Calculated properties

PBE0 with 45% exact exchange predicts that Cs2LiYF6 (cesium lithium yttrium fluoride) (#225) (share: 45) has a band gap by PBE0 with 45% exact exchange of 12.78 eV.